DFT results

When the F_O defect in a-In-Ga-Zn-O with a cation ratio of In:Ga:Zn = 1:3:6 (oxygen position formerly bound to one gallium (1.87 Å) and three zinc atoms (1.97, 2.05, 2.05 Å)) is calculated with HSE06 (relaxed in HSE06) (remark: a learned potential made the glass; not checked against measurements; one site in one model; includes a lasting rearrangement of the glass), the reaction energy E_r for occupying the vacant O site from ½F2 (charge state going from 0 to +1, electron chemical potential at the CBM, negative if downhill) is -4.55 eV and the reaction energy E_r for occupying the vacant O site from ½F2 (charge state going from +2 to +1, electron chemical potential at the CBM, negative if downhill) is -4.69 eV.
We ran HISS on the F_O defect in a-In-Ga-Zn-O with a cation ratio of In:Ga:Zn = 3:1:2 (O site, d(In–O) = 2.03, 2.05, 2.08 Å in the defect-free cell) (remark: a learned potential made the glass; not checked against measurements; one site in one model) and found that its reaction energy E_r for occupying the vacant O site from ½F2 (charge state going from 0 to +1, electron chemical potential at the CBM, negative if downhill) is -4.34 eV and its reaction energy E_r for occupying the vacant O site from ½F2 (charge state going from +2 to +1, electron chemical potential at the CBM, negative if downhill) is -5.98 eV.
When the Cl_O defect in a-In-Ga-Zn-O with a cation ratio of In:Ga:Zn = 5:1:3 (O site originally coordinated by Ga (1.79 Å), Zn (1.88 Å) and In (2.10 Å)) is calculated with HSE06 (remark: a learned potential made the glass; not checked against measurements; one site in one model), the reaction energy E_r for occupying the vacant O site from ½Cl2 (charge state going from 0 to +1, electron chemical potential at the CBM, negative if downhill) is -1.28 eV and the reaction energy E_r for occupying the vacant O site from ½Cl2 (charge state going from +2 to +1, electron chemical potential at the CBM, negative if downhill) is -0.58 eV.
When the F-for-O substitution in amorphous In-Zn oxide with 5 In to every 1 Zn (O site, d(In–O) = 2.06, 2.13, 2.24 Å in the defect-free cell) is calculated with HSE06 (relaxed in HSE06) (remark: a learned potential made the glass; not checked against measurements; one site in one model), the reaction energy E_r for occupying the vacant O site from ½F2 (charge state going from 0 to +1, electron chemical potential at the CBM, negative if downhill) is -4.84 eV.
When amorphous InGaZnO4 with one O atom replaced by N (O site originally coordinated by Ga (1.82 Å), Zn (2.01 Å) and In (2.11 Å)) is calculated with DD-PBE0 (remark: a learned potential made the glass; not checked against measurements, and a related check on crystals missed; one site in one model), the reaction energy E_r for occupying the vacant O site from ½N2 (charge state going from 0 to -1, electron chemical potential at the CBM, negative if downhill) is -0.45 eV and the reaction energy E_r for occupying the vacant O site from ½N2 (charge state going from +2 to -1, electron chemical potential at the CBM, negative if downhill) is -1.66 eV.
When N on O's site in amorphous Ga-Zn oxide (Ga:Zn = 1:5) (at an O site originally bonded to Ga at 1.84 Å, Zn at 1.96 Å, Zn at 2.06 Å, Zn at 2.15 Å) is calculated with HSE06 (remark: a learned potential made the glass; not checked against measurements, and a related check on crystals missed; one site in one model), the reaction energy E_r for occupying the vacant O site from ½N2 (charge state going from 0 to -1, electron chemical potential at the CBM, negative if downhill) is -0.26 eV and the reaction energy E_r for occupying the vacant O site from ½N2 (charge state going from +2 to -1, electron chemical potential at the CBM, negative if downhill) is -1.96 eV.
We ran HISS on the F_O defect in a-In-Ga-Zn-O with a cation ratio of In:Ga:Zn = 2:1:3 (O site originally coordinated by four In atoms at 2.15, 2.18, 2.22 and 2.28 Å) (remark: a learned potential made the glass; not checked against measurements; one site in one model) and found that its reaction energy E_r for occupying the vacant O site from ½F2 (charge state going from +2 to +1, electron chemical potential at the CBM, negative if downhill) is -4.47 eV.
When F on O's site in amorphous In-Ga-Zn oxide (In:Ga:Zn = 3:2:1) (at an O site originally bonded to Ga at 1.85 Å, Ga at 1.97 Å, In at 2.25 Å, In at 2.63 Å) is calculated with HSE06 (remark: a learned potential made the glass; not checked against measurements; one site in one model), the reaction energy E_r for occupying the vacant O site from ½F2 (charge state going from 0 to +1, electron chemical potential at the CBM, negative if downhill) is -4.15 eV and the reaction energy E_r for occupying the vacant O site from ½F2 (charge state going from +2 to +1, electron chemical potential at the CBM, negative if downhill) is -3.91 eV.
We ran DD-PBE0 on the Cl_O defect in a-In-Ga-Zn-O with a cation ratio of In:Ga:Zn = 1:3:2 (O site with Ga–O = 1.85 Å and In–O = 2.09, 2.09 Å before defect formation) (remark: a learned potential made the glass; not checked against measurements; one site in one model) and found that its reaction energy E_r for occupying the vacant O site from ½Cl2 (charge state going from 0 to +1, electron chemical potential at the CBM, negative if downhill) is -0.43 eV and its reaction energy E_r for occupying the vacant O site from ½Cl2 (charge state going from +2 to +1, electron chemical potential at the CBM, negative if downhill) is -1.55 eV.
When F on O's site in amorphous In-Zn oxide (In:Zn = 2:1) (mean over sites) is calculated with HISS (remark: a learned potential made the glass; not checked against measurements), the reaction energy E_r for occupying the vacant O site from ½F2 (charge state going from +2 to +1, electron chemical potential at the CBM, negative if downhill) is -4.44 eV.
We ran DD-PBE0 on N on O's site in amorphous In-Ga-Zn oxide (In:Ga:Zn = 2:1:2) (at an O site originally bonded to Ga at 1.94 Å, Zn at 1.98 Å, Zn at 1.99 Å, In at 2.22 Å) (remark: a learned potential made the glass; not checked against measurements, and a related check on crystals missed; one site in one model) and found that its reaction energy E_r for occupying the vacant O site from ½N2 (charge state going from 0 to -1, electron chemical potential at the CBM, negative if downhill) is -0.59 eV and its reaction energy E_r for occupying the vacant O site from ½N2 (charge state going from +2 to -1, electron chemical potential at the CBM, negative if downhill) is -1.44 eV.
We ran HISS on N on O's site in amorphous In-Ga-Zn oxide (In:Ga:Zn = 2:1:1) (at an O site originally bonded to In at 2.10 Å, In at 2.17 Å, In at 2.19 Å, In at 2.38 Å) (remark: a learned potential made the glass; not checked against measurements, and a related check on crystals missed; one site in one model) and found that its reaction energy E_r for occupying the vacant O site from ½N2 (charge state going from 0 to -1, electron chemical potential at the CBM, negative if downhill) is -0.64 eV and its reaction energy E_r for occupying the vacant O site from ½N2 (charge state going from +2 to -1, electron chemical potential at the CBM, negative if downhill) is -2.26 eV.
When amorphous Ga2O3 with one O atom replaced by F (O site, d(Ga–O) = 1.83, 1.93, 1.95 Å in the defect-free cell) is calculated with r²SCAN (remark: a learned potential made the glass; not checked against measurements; one site in one model), the reaction energy E_r for occupying the vacant O site from ½F2 (charge state going from 0 to +1, electron chemical potential at the CBM, negative if downhill) is -4.57 eV and the reaction energy E_r for occupying the vacant O site from ½F2 (charge state going from +2 to +1, electron chemical potential at the CBM, negative if downhill) is -5.11 eV.
When F on O's site in amorphous In-Ga-Zn oxide (In:Ga:Zn = 2:3:1) (at an O site originally bonded to Ga at 1.91 Å, Zn at 1.95 Å, Zn at 1.98 Å, In at 2.20 Å) is calculated with DD-PBE0 (remark: a learned potential made the glass; not checked against measurements; one site in one model; a lower form of another sort isn't counted), the reaction energy E_r for occupying the vacant O site from ½F2 (charge state going from 0 to +1, electron chemical potential at the CBM, negative if downhill) is -2.93 eV and the reaction energy E_r for occupying the vacant O site from ½F2 (charge state going from +2 to +1, electron chemical potential at the CBM, negative if downhill) is -4.83 eV.
When the N_O defect in a-In-Ga-Zn-O with a cation ratio of In:Ga:Zn = 1:1:2 (first coordination shell of the O site before defect formation: Zn 1.98 Å, In 2.11 Å, Zn 2.13 Å, In 2.21 Å) is calculated with DD-PBE0 (remark: a learned potential made the glass; not checked against measurements, and a related check on crystals missed; one site in one model), the reaction energy E_r for occupying the vacant O site from ½N2 (charge state going from 0 to -1, electron chemical potential at the CBM, negative if downhill) is -0.26 eV and the reaction energy E_r for occupying the vacant O site from ½N2 (charge state going from +2 to -1, electron chemical potential at the CBM, negative if downhill) is -1.83 eV.
When N on O's site in amorphous In-Ga oxide (In:Ga = 3:1) (at an O site originally bonded to Ga at 1.89 Å, Ga at 1.98 Å, In at 2.15 Å, In at 2.45 Å) is calculated with r²SCAN (remark: a learned potential made the glass; not checked against measurements, and a related check on crystals missed; one site in one model), the reaction energy E_r for occupying the vacant O site from ½N2 (charge state going from 0 to -1, electron chemical potential at the CBM, negative if downhill) is 0.13 eV and the reaction energy E_r for occupying the vacant O site from ½N2 (charge state going from +2 to -1, electron chemical potential at the CBM, negative if downhill) is 2.01 eV.
We ran HSE06 (relaxed in HSE06) on F on O's site in amorphous In-Ga-Zn oxide (In:Ga:Zn = 1:4:1) (at an O site originally bonded to Ga at 1.83 Å, Ga at 1.87 Å, Ga at 1.97 Å) (remark: a learned potential made the glass; not checked against measurements; one site in one model) and found that its reaction energy E_r for occupying the vacant O site from ½F2 (charge state going from 0 to +1, electron chemical potential at the CBM, negative if downhill) is -4.26 eV and its reaction energy E_r for occupying the vacant O site from ½F2 (charge state going from +2 to +1, electron chemical potential at the CBM, negative if downhill) is -5.02 eV.
We ran DD-PBE0 on the N_O defect in a-In-Ga-Zn-O with a cation ratio of In:Ga:Zn = 1:2:1 (O site, d(Ga–O) = 1.82, 1.85, 2.09 Å in the defect-free cell) (remark: a learned potential made the glass; not checked against measurements, and a related check on crystals missed; one site in one model) and found that its reaction energy E_r for occupying the vacant O site from ½N2 (charge state going from 0 to -1, electron chemical potential at the CBM, negative if downhill) is -0.28 eV and its reaction energy E_r for occupying the vacant O site from ½N2 (charge state going from +2 to -1, electron chemical potential at the CBM, negative if downhill) is -2.32 eV.
When the N-for-O substitution in amorphous In-Zn oxide with 1 In to every 3 Zn (O site originally coordinated by four Zn atoms at 1.96, 1.96, 2.00 and 2.05 Å) is calculated with HISS (remark: a learned potential made the glass; not checked against measurements, and a related check on crystals missed; one site in one model), the reaction energy E_r for occupying the vacant O site from ½N2 (charge state going from 0 to -1, electron chemical potential at the CBM, negative if downhill) is -0.64 eV and the reaction energy E_r for occupying the vacant O site from ½N2 (charge state going from +2 to -1, electron chemical potential at the CBM, negative if downhill) is -1.28 eV.
When the N-for-O substitution in amorphous In-Ga oxide with 1 In to every 5 Ga (O site, d(Ga–O) = 1.80, 1.85, 1.95 Å in the defect-free cell) is calculated with HISS (remark: a learned potential made the glass; not checked against measurements, and a related check on crystals missed; one site in one model), the reaction energy E_r for occupying the vacant O site from ½N2 (charge state going from 0 to -1, electron chemical potential at the CBM, negative if downhill) is -0.30 eV and the reaction energy E_r for occupying the vacant O site from ½N2 (charge state going from +2 to -1, electron chemical potential at the CBM, negative if downhill) is -3.12 eV.
When the N_O defect in a-In-Ga-Zn-O with a cation ratio of In:Ga:Zn = 4:1:1 (O site originally coordinated by four In atoms at 2.05, 2.18, 2.26 and 2.46 Å) is calculated with DD-PBE0 (remark: a learned potential made the glass; not checked against measurements, and a related check on crystals missed; one site in one model), the reaction energy E_r for occupying the vacant O site from ½N2 (charge state going from 0 to -1, electron chemical potential at the CBM, negative if downhill) is 0.84 eV and the reaction energy E_r for occupying the vacant O site from ½N2 (charge state going from +2 to -1, electron chemical potential at the CBM, negative if downhill) is 1.20 eV.
When the N-for-O substitution in amorphous In-Zn oxide with 1 In to every 1 Zn (O site originally coordinated by four In atoms at 2.10, 2.14, 2.17 and 2.18 Å) is calculated with HISS (remark: a learned potential made the glass; not checked against measurements, and a related check on crystals missed; one site in one model), the reaction energy E_r for occupying the vacant O site from ½N2 (charge state going from 0 to -1, electron chemical potential at the CBM, negative if downhill) is -0.10 eV and the reaction energy E_r for occupying the vacant O site from ½N2 (charge state going from +2 to -1, electron chemical potential at the CBM, negative if downhill) is 0.17 eV.
When the N_O defect in a-In-Ga-Zn-O with a cation ratio of In:Ga:Zn = 3:1:1 (fourfold-coordinated O site, originally 1.86 Å from Ga, 2.06 Å from Zn, 2.34 and 2.48 Å from two In) is calculated with DD-PBE0 (remark: a learned potential made the glass; not checked against measurements, and a related check on crystals missed; one site in one model), the reaction energy E_r for occupying the vacant O site from ½N2 (charge state going from 0 to -1, electron chemical potential at the CBM, negative if downhill) is 0.25 eV and the reaction energy E_r for occupying the vacant O site from ½N2 (charge state going from +2 to -1, electron chemical potential at the CBM, negative if downhill) is 1.45 eV.
When the Cl-for-O substitution in amorphous Ga-Zn oxide with 1 Ga to every 2 Zn (at the oxygen site bound to gallium at 1.83 and 1.85 Å and to zinc at 1.99 Å before defect formation) is calculated with HISS (remark: a learned potential made the glass; not checked against measurements; one site in one model; includes a lasting rearrangement of the glass), the reaction energy E_r for occupying the vacant O site from ½Cl2 (charge state going from 0 to +1, electron chemical potential at the CBM, negative if downhill) is -1.55 eV and the reaction energy E_r for occupying the vacant O site from ½Cl2 (charge state going from +2 to +1, electron chemical potential at the CBM, negative if downhill) is -3.87 eV.